Calculated properties

[r²SCAN] Sc segregated at the Σ9 (221)[1-10] symmetric tilt grain boundary in fcc Cu, on a Cu site at a distance of 3.4 Å from the grain boundary plane, 1 solute atom per 0.77 nm² of boundary (remark: this method missed its lab check): energy change on moving the solute from a substitutional site in bulk Cu to the segregation site = -0.17 eV
[HSE] beta-gallium sesquioxide in C2/m, monoclinic, Al interstitial migration, path: the lowest for long-range travel along one line, charge +3 (remark: a rival form or path lies close; not checked against measurements): lowest principal value of the elastic dipole difference, saddle point minus orientation-averaged ground state (positive = expansive) = -9.4 eV, middle eigenvalue of ΔP = P_saddle − ⟨P_ground state⟩, with ⟨ ⟩ the average over orientations (positive for lattice expansion) = 4.6 eV, largest eigenvalue of ΔPij = Pij(saddle) − ⟨Pij(ground state)⟩ averaged over orientations (positive for lattice expansion) = 5.5 eV